Relaxed structures from a DFT study of Si(OEt)4 adsorbed on hydroxylated wurtzite ZnO(0001), with 5.6 bridging OH per nm²

They can include metastable forms and reference structures, such as a clean host or a free molecule. Learned potentials proposed many of the starting structures, and made any amorphous part.

A slab (C8H32O58SiZn48), relaxed in r2SCAN+rVV10 with the first 54 atoms held:
147
Lattice="11.174 0 0 -5.587 9.677 0 0 0 36" pbc="T T F"
H 0.863 1.576 5
H 6.45 1.576 5
H 0.863 4.802 5
H 6.45 4.801 5
H 0.863 8.027 5
H 6.45 8.027 5
O 0.86 1.577 5.964
O 6.447 1.577 5.964
O 3.672 3.197 5.997
O 9.259 3.197 5.997
O 0.86 4.803 5.964
O 6.447 4.803 5.964
O -1.915 6.423 5.997
O 3.672 6.423 5.997
O 0.86 8.028 5.964
O 6.447 8.029 5.964
O -1.915 9.648 5.997
O 3.672 9.649 5.997
Zn 4.475 1.585 6.592
Zn 10.062 1.585 6.592
Zn 1.898 3.19 6.626
Zn 7.486 3.19 6.626
Zn -1.112 4.81 6.592
Zn 4.475 4.81 6.592
Zn -3.688 6.416 6.626
Zn 1.899 6.416 6.626
Zn -1.112 8.036 6.592
Zn 4.475 8.036 6.592
Zn -3.688 9.642 6.626
Zn 1.898 9.642 6.626
O 4.606 1.587 8.586
O 10.193 1.587 8.586
O 1.752 3.179 8.559
O 7.339 3.179 8.559
O -0.981 4.812 8.586
O 4.606 4.812 8.586
O 1.752 6.405 8.559
O 7.339 6.405 8.559
O -0.981 8.038 8.586
O 4.606 8.038 8.586
O -3.836 9.63 8.559
O 1.752 9.63 8.559
Zn 3.638 3.2 9.166
Zn 9.225 3.2 9.166
Zn -1.949 6.425 9.166
Zn 3.638 6.425 9.166
Zn -1.949 9.651 9.166
Zn 3.638 9.651 9.166
Zn 0.864 1.565 9.272
Zn 6.451 1.565 9.272
Zn 0.864 4.791 9.272
Zn 6.451 4.79 9.272
Zn 0.864 8.016 9.272
Zn 6.451 8.016 9.272
O 9.196 3.16 11.131
O 3.612 6.396 11.131
O 3.601 9.618 11.123
O -1.94 9.665 11.132
O 0.838 1.599 11.216
O 6.463 1.565 11.231
O 3.607 3.215 11.158
O 0.842 4.739 11.197
O -1.966 6.452 11.15
O 0.879 8.014 11.205
O 6.479 8.041 11.22
O 6.462 4.829 11.268
Zn -1.049 4.795 11.707
Zn 4.56 8.02 11.707
Zn 1.811 0.012 11.83
Zn 10.123 1.538 11.787
Zn 4.56 1.608 11.773
Zn 4.546 4.811 11.81
Zn 1.755 6.362 11.811
Zn -0.998 8.062 11.784
Zn 7.388 3.179 11.87
Zn 7.403 6.456 11.917
Zn 1.798 9.611 11.914
Zn 1.786 3.175 11.957
O -1.161 4.789 13.632
O 4.616 7.93 13.635
O 10.016 1.432 13.721
O 4.59 1.67 13.721
O 1.693 6.212 13.74
O -0.937 8.117 13.729
O 1.843 0.089 13.778
O 4.566 4.87 13.8
O 1.781 3.151 13.931
O 7.392 3.196 13.879
O 1.769 9.573 13.88
O -3.748 6.543 13.981
Zn 6.465 4.861 14.307
Zn 3.532 6.457 14.306
Zn 6.403 8.215 14.347
Zn 3.693 0.033 14.379
Zn 6.442 1.527 14.363
Zn 9.288 3.128 14.374
Zn -1.793 6.48 14.353
Zn 3.667 3.234 14.466
Zn 0.626 4.719 14.525
Zn 0.658 1.56 14.56
Zn 0.907 7.857 14.562
Zn 3.674 9.437 14.552
O -0.3 3.165 15.671
O -0.249 6.419 15.722
O 2.765 7.823 15.687
O 5.526 9.535 15.698
H 5.166 6.492 16.147
O 4.058 0.086 16.296
O 5.953 1.639 16.307
O 6.1 4.661 16.291
H 5.081 0.978 16.358
O 4.08 3.287 16.45
H 2.271 2.297 16.567
H -0.43 3.173 16.623
H 2.806 7.718 16.641
H -1.214 8.905 16.596
H -0.339 6.293 16.672
H 5.614 9.475 16.653
H 8.752 1.535 16.812
C 5.587 5.837 16.924
H -3.692 6.868 16.975
Si 5.88 3.128 17.055
H 1.937 4.749 17.058
C 2.958 2.852 17.223
O 7.579 3.143 17.361
H 4.767 5.56 17.591
C 8.306 1.991 17.715
C 6.693 6.556 17.666
C 2.238 4.036 17.834
H 3.286 2.156 17.996
H 7.661 1.216 18.152
H 6.303 7.446 18.167
H -1.223 3.239 18.349
H 1.339 3.71 18.367
H 7.138 5.898 18.414
H 2.89 4.548 18.545
O 5.308 3.245 18.599
C 9.411 2.352 18.693
H 10.122 1.53 18.809
H 9.005 2.595 19.677
H 7.007 3.767 19.655
C 6.053 3.252 19.803
H 6.282 2.219 20.099
H 5.029 4.97 20.596
C 5.235 3.935 20.876
H 4.282 3.423 21.017
H 5.772 3.936 21.827

A slab (C8H32O58SiZn48), relaxed in r2SCAN+rVV10 with the first 54 atoms held:
147
Lattice="11.174 0 0 -5.587 9.677 0 0 0 36" pbc="T T F"
H 0.863 1.576 5
H 6.45 1.576 5
H 0.863 4.802 5
H 6.45 4.801 5
H 0.863 8.027 5
H 6.45 8.027 5
O 0.86 1.577 5.964
O 6.447 1.577 5.964
O 3.672 3.197 5.997
O 9.259 3.197 5.997
O 0.86 4.803 5.964
O 6.447 4.803 5.964
O -1.915 6.423 5.997
O 3.672 6.423 5.997
O 0.86 8.028 5.964
O 6.447 8.029 5.964
O -1.915 9.648 5.997
O 3.672 9.649 5.997
Zn 4.475 1.585 6.592
Zn 10.062 1.585 6.592
Zn 1.898 3.19 6.626
Zn 7.486 3.19 6.626
Zn -1.112 4.81 6.592
Zn 4.475 4.81 6.592
Zn -3.688 6.416 6.626
Zn 1.899 6.416 6.626
Zn -1.112 8.036 6.592
Zn 4.475 8.036 6.592
Zn -3.688 9.642 6.626
Zn 1.898 9.642 6.626
O 4.606 1.587 8.586
O 10.193 1.587 8.586
O 1.752 3.179 8.559
O 7.339 3.179 8.559
O -0.981 4.812 8.586
O 4.606 4.812 8.586
O 1.752 6.405 8.559
O 7.339 6.405 8.559
O -0.981 8.038 8.586
O 4.606 8.038 8.586
O -3.836 9.63 8.559
O 1.752 9.63 8.559
Zn 3.638 3.2 9.166
Zn 9.225 3.2 9.166
Zn -1.949 6.425 9.166
Zn 3.638 6.425 9.166
Zn -1.949 9.651 9.166
Zn 3.638 9.651 9.166
Zn 0.864 1.565 9.272
Zn 6.451 1.565 9.272
Zn 0.864 4.791 9.272
Zn 6.451 4.79 9.272
Zn 0.864 8.016 9.272
Zn 6.451 8.016 9.272
O 3.621 3.238 11.128
O 9.19 3.163 11.14
O -1.992 6.396 11.121
O 3.608 6.428 11.141
O -2.011 9.647 11.126
O 3.584 9.619 11.138
O 0.885 1.598 11.243
O 6.463 1.579 11.212
O 0.875 4.823 11.217
O 6.474 4.767 11.23
O 0.855 8.015 11.214
O 6.476 8.034 11.239
Zn 10.139 1.546 11.71
Zn 4.551 1.592 11.668
Zn -1.03 4.788 11.704
Zn -1.051 8.024 11.69
Zn 4.579 4.838 11.772
Zn 4.567 8.026 11.752
Zn 1.813 3.233 11.894
Zn 1.793 6.427 11.936
Zn 7.372 6.389 11.904
Zn 1.748 9.631 11.906
Zn -3.805 9.655 11.941
Zn 7.382 3.16 11.954
O 4.485 1.595 13.578
O -1.054 4.742 13.638
O -1.142 8.011 13.615
O 10.147 1.454 13.663
O 4.617 4.906 13.716
O 4.613 8.051 13.698
O 1.851 3.307 13.887
O 7.384 6.348 13.881
O 1.79 6.452 13.911
O 1.683 9.618 13.874
O 1.761 0.042 13.986
O 7.435 3.082 13.96
Zn 9.342 3.107 14.346
Zn 3.745 3.244 14.35
Zn -1.896 6.363 14.332
Zn 3.575 9.588 14.295
Zn -1.877 9.664 14.317
Zn 0.778 1.725 14.385
Zn 3.676 6.455 14.437
Zn 6.408 7.994 14.441
Zn 0.629 8.009 14.532
Zn 6.204 1.537 14.587
Zn 6.392 4.676 14.555
Zn 0.704 4.853 14.556
O 5.194 3.048 15.685
O -0.224 3.056 15.666
O -0.285 6.394 15.668
O -0.312 9.615 15.696
H -2.66 8.124 16.226
O 4.256 6.809 16.272
O 3.658 9.228 16.298
O 6.486 7.746 16.416
H 3.955 8.206 16.364
H 2.404 4.928 16.463
O 6.817 5.309 16.547
H 5.09 0.062 16.631
H 1.728 0.617 16.649
H -0.295 2.912 16.614
H 5.072 3.47 16.554
H 7.71 3.462 16.594
H -0.351 6.452 16.625
H 2.796 9.289 16.722
C -3.467 8.194 16.978
H 2.656 3.308 17.154
Si 5.537 6.321 17.171
C 7.428 4.248 17.305
H -1.788 5.138 17.343
C 2.425 4.35 17.393
C -3.6 9.621 17.474
H 1.428 4.387 17.842
O 4.763 4.871 17.781
H -3.179 7.542 17.805
H 2.92 0.299 17.922
H 6.698 3.82 17.994
C -2.524 4.742 18.045
H -4.394 9.672 18.22
C 3.466 4.944 18.327
H 3.192 5.984 18.545
H -2.066 3.913 18.594
O 5.827 7.029 18.648
H -2.787 5.52 18.764
H 3.456 4.397 19.281
H 6.023 5.383 19.898
C 5.739 6.441 19.932
H 4.703 6.48 20.291
H -3.497 7.166 20.544
C 6.638 7.207 20.879
H 6.34 8.256 20.922
H 6.584 6.789 21.886

A slab (C8H32O58SiZn48), relaxed in r2SCAN+rVV10 with the first 54 atoms held:
147
Lattice="11.174 0 0 -5.587 9.677 0 0 0 36" pbc="T T F"
H 0.863 1.576 5
H 6.45 1.576 5
H 0.863 4.802 5
H 6.45 4.801 5
H 0.863 8.027 5
H 6.45 8.027 5
O 0.86 1.577 5.964
O 6.447 1.577 5.964
O 3.672 3.197 5.997
O 9.259 3.197 5.997
O 0.86 4.803 5.964
O 6.447 4.803 5.964
O -1.915 6.423 5.997
O 3.672 6.423 5.997
O 0.86 8.028 5.964
O 6.447 8.029 5.964
O -1.915 9.648 5.997
O 3.672 9.649 5.997
Zn 4.475 1.585 6.592
Zn 10.062 1.585 6.592
Zn 1.898 3.19 6.626
Zn 7.486 3.19 6.626
Zn -1.112 4.81 6.592
Zn 4.475 4.81 6.592
Zn -3.688 6.416 6.626
Zn 1.899 6.416 6.626
Zn -1.112 8.036 6.592
Zn 4.475 8.036 6.592
Zn -3.688 9.642 6.626
Zn 1.898 9.642 6.626
O 4.606 1.587 8.586
O 10.193 1.587 8.586
O 1.752 3.179 8.559
O 7.339 3.179 8.559
O -0.981 4.812 8.586
O 4.606 4.812 8.586
O 1.752 6.405 8.559
O 7.339 6.405 8.559
O -0.981 8.038 8.586
O 4.606 8.038 8.586
O -3.836 9.63 8.559
O 1.752 9.63 8.559
Zn 3.638 3.2 9.166
Zn 9.225 3.2 9.166
Zn -1.949 6.425 9.166
Zn 3.638 6.425 9.166
Zn -1.949 9.651 9.166
Zn 3.638 9.651 9.166
Zn 0.864 1.565 9.272
Zn 6.451 1.565 9.272
Zn 0.864 4.791 9.272
Zn 6.451 4.79 9.272
Zn 0.864 8.016 9.272
Zn 6.451 8.016 9.272
O 9.191 3.166 11.132
O 3.62 6.39 11.124
O 3.589 9.609 11.121
O -1.939 9.667 11.139
O 0.847 1.583 11.213
O 6.478 1.565 11.23
O 3.61 3.219 11.16
O 0.843 4.746 11.188
O -1.965 6.473 11.155
O 0.872 8.026 11.215
O 6.491 8.045 11.221
O 6.466 4.832 11.263
Zn -1.049 4.809 11.682
Zn 4.568 8.018 11.691
Zn 10.124 1.532 11.751
Zn 4.575 1.611 11.75
Zn 4.557 4.813 11.822
Zn 1.764 6.37 11.797
Zn -0.998 8.074 11.813
Zn 1.819 0.008 11.861
Zn 1.776 3.176 11.933
Zn 7.379 3.186 11.884
Zn 7.401 6.451 11.93
Zn 1.797 9.617 11.947
O -1.157 4.81 13.603
O 4.637 7.917 13.611
O 10.02 1.419 13.679
O 4.616 1.676 13.696
O 1.713 6.21 13.715
O 1.871 0.082 13.824
O 4.578 4.854 13.809
O -0.943 8.155 13.783
O 1.732 3.145 13.902
O 7.384 3.207 13.892
O 1.771 9.577 13.924
O -3.737 6.536 13.989
Zn 9.292 3.127 14.279
Zn 3.565 6.432 14.314
Zn 3.739 0.093 14.379
Zn 6.421 1.559 14.433
Zn 3.608 3.22 14.423
Zn 6.454 4.87 14.398
Zn -1.785 6.486 14.35
Zn 6.407 8.199 14.356
Zn 0.625 4.727 14.517
Zn 3.693 9.416 14.517
Zn 0.639 1.556 14.554
Zn 0.931 7.83 14.56
O -0.382 3.169 15.639
O -0.199 6.372 15.686
O 2.839 7.725 15.686
O 5.496 9.537 15.677
O 4.165 3.16 16.272
O 3.937 0.347 16.438
O 6.084 1.505 16.4
H 5.251 4.077 16.383
O 6.11 4.706 16.384
H -2.655 8.245 16.38
H 8.773 1.704 16.477
H 1.606 9.44 16.454
H -0.501 3.138 16.591
H -0.267 6.318 16.643
H 2.933 7.572 16.631
H 5.507 9.47 16.635
H 1.75 2.328 16.657
H 6.758 4.165 16.851
C 6.99 0.635 17.081
C -2.412 9.021 17.123
Si 4.45 1.875 17.231
C 8.284 1.357 17.395
H -3.352 9.442 17.486
C 1.813 2.358 17.756
H 2.354 4.438 17.781
H 8.988 0.696 17.91
H -0.668 8.032 17.896
H 6.537 0.285 18.01
H 8.082 2.217 18.037
H 0.609 4.171 17.961
H 1.004 1.714 18.141
O 3.039 1.867 18.208
C 1.599 3.79 18.23
C -1.625 8.412 18.26
O 5.419 2.168 18.568
H -2.183 7.591 18.717
H -1.427 9.161 19.028
H 1.696 3.836 19.316
H 4.18 3.436 19.643
C 5.035 2.771 19.792
H 5.887 3.385 20.109
H 3.821 1.187 20.589
C 4.717 1.745 20.86
H 5.55 1.048 20.979
H 4.543 2.236 21.821

A slab (C8H32O58SiZn48), relaxed in r2SCAN+rVV10 with the first 54 atoms held:
147
Lattice="11.174 0 0 -5.587 9.677 0 0 0 36" pbc="T T F"
H 0.863 1.576 5
H 6.45 1.576 5
H 0.863 4.802 5
H 6.45 4.801 5
H 0.863 8.027 5
H 6.45 8.027 5
O 0.86 1.577 5.964
O 6.447 1.577 5.964
O 3.672 3.197 5.997
O 9.259 3.197 5.997
O 0.86 4.803 5.964
O 6.447 4.803 5.964
O -1.915 6.423 5.997
O 3.672 6.423 5.997
O 0.86 8.028 5.964
O 6.447 8.029 5.964
O -1.915 9.648 5.997
O 3.672 9.649 5.997
Zn 4.475 1.585 6.592
Zn 10.062 1.585 6.592
Zn 1.898 3.19 6.626
Zn 7.486 3.19 6.626
Zn -1.112 4.81 6.592
Zn 4.475 4.81 6.592
Zn -3.688 6.416 6.626
Zn 1.899 6.416 6.626
Zn -1.112 8.036 6.592
Zn 4.475 8.036 6.592
Zn -3.688 9.642 6.626
Zn 1.898 9.642 6.626
O 4.606 1.587 8.586
O 10.193 1.587 8.586
O 1.752 3.179 8.559
O 7.339 3.179 8.559
O -0.981 4.812 8.586
O 4.606 4.812 8.586
O 1.752 6.405 8.559
O 7.339 6.405 8.559
O -0.981 8.038 8.586
O 4.606 8.038 8.586
O -3.836 9.63 8.559
O 1.752 9.63 8.559
Zn 3.638 3.2 9.166
Zn 9.225 3.2 9.166
Zn -1.949 6.425 9.166
Zn 3.638 6.425 9.166
Zn -1.949 9.651 9.166
Zn 3.638 9.651 9.166
Zn 0.864 1.565 9.272
Zn 6.451 1.565 9.272
Zn 0.864 4.791 9.272
Zn 6.451 4.79 9.272
Zn 0.864 8.016 9.272
Zn 6.451 8.016 9.272
O 9.187 3.158 11.131
O 3.615 6.387 11.123
O 3.59 9.607 11.12
O -1.943 9.665 11.144
O 0.844 1.581 11.215
O 6.475 1.571 11.228
O 3.606 3.215 11.157
O 0.843 4.742 11.188
O -1.97 6.465 11.155
O 0.87 8.022 11.211
O 6.485 8.043 11.223
O 6.456 4.831 11.265
Zn 4.574 1.613 11.749
Zn -1.05 4.799 11.675
Zn 4.561 8.012 11.696
Zn 10.122 1.528 11.758
Zn 4.545 4.809 11.829
Zn 1.761 6.368 11.801
Zn -0.999 8.065 11.804
Zn 1.811 0.004 11.863
Zn 1.777 3.173 11.937
Zn 7.378 3.191 11.89
Zn 7.395 6.447 11.927
Zn 1.793 9.617 11.933
O -1.155 4.787 13.595
O 4.618 7.906 13.616
O 10.021 1.411 13.689
O 4.617 1.675 13.7
O 1.702 6.215 13.719
O 1.86 0.069 13.833
O 4.546 4.847 13.815
O -0.945 8.133 13.775
O 1.739 3.135 13.904
O 7.383 3.224 13.899
O 1.758 9.585 13.898
O -3.742 6.529 13.985
Zn 3.736 0.078 14.334
Zn 9.295 3.115 14.289
Zn 3.54 6.44 14.328
Zn -1.788 6.461 14.331
Zn 6.424 1.559 14.422
Zn 6.426 4.873 14.393
Zn 6.391 8.182 14.365
Zn 3.606 3.206 14.454
Zn 0.628 4.715 14.509
Zn 3.67 9.412 14.518
Zn 0.639 1.548 14.566
Zn 0.921 7.844 14.57
O -0.355 3.15 15.647
O -0.21 6.329 15.676
O 2.763 7.781 15.687
O 5.466 9.487 15.681
O 4.195 3.106 16.302
O 4.13 0.295 16.375
H 8.136 0.852 16.406
O 6.231 1.609 16.402
H 5.177 4.12 16.389
O 5.928 4.883 16.355
H -2.189 8.068 16.356
H 1.751 1.36 16.604
H -0.475 3.176 16.599
H -0.292 6.279 16.632
H 2.853 7.669 16.637
H 5.484 9.403 16.639
H 8.334 3.304 16.784
H 6.612 4.574 16.957
C 7.442 1.357 17.097
C -1.993 8.855 17.096
Si 4.533 1.803 17.224
H 1.703 2.981 17.296
C 1.837 1.922 17.557
C 8.088 2.631 17.614
H -2.944 9.13 17.56
H -0.05 8.143 17.679
H 7.266 0.67 17.93
H -0.241 1.531 18.045
O 3.081 1.712 18.141
H 9.015 2.407 18.148
C -1.02 8.35 18.139
H 7.413 3.13 18.309
C 0.747 1.456 18.505
O 5.415 1.963 18.63
H -1.399 7.436 18.604
H 0.913 0.413 18.792
H -0.874 9.095 18.921
H 0.754 2.052 19.42
H 4.122 3.163 19.716
C 4.97 2.491 19.869
H 5.804 3.082 20.27
H 3.727 0.856 20.499
C 4.598 1.405 20.856
H 5.429 0.708 20.992
H 4.359 1.842 21.828

The free adsorbate (C8H20O4Si), relaxed in r2SCAN+rVV10:
33
C8H20O4Si
Si 0.065 -0.084 -0.201
C 0.087 1.423 3.457
C 0.174 0.294 2.458
O 0.082 0.836 1.139
H -0.859 1.955 3.352
H 0.899 2.134 3.299
H 0.157 1.037 4.475
H -0.639 -0.424 2.616
H 1.121 -0.247 2.56
C 0.409 3.306 -1.182
C 1.073 2 -1.556
O 0.141 0.918 -1.475
H -0.446 3.495 -1.832
H 0.062 3.271 -0.149
H 1.113 4.134 -1.287
H 1.436 2.029 -2.587
H 1.934 1.807 -0.906
C 2.819 -2.881 -0.679
C 1.548 -2.152 -1.043
O 1.319 -1.112 -0.09
H 3.669 -2.198 -0.684
H 2.735 -3.318 0.317
H 3.013 -3.683 -1.393
H 1.628 -1.716 -2.046
H 0.693 -2.835 -1.043
C -3.569 -1.54 -0.762
C -2.564 -0.421 -0.633
O -1.277 -0.983 -0.37
H -3.61 -2.126 0.157
H -4.563 -1.137 -0.962
H -3.293 -2.205 -1.581
H -2.518 0.172 -1.552
H -2.841 0.253 0.187
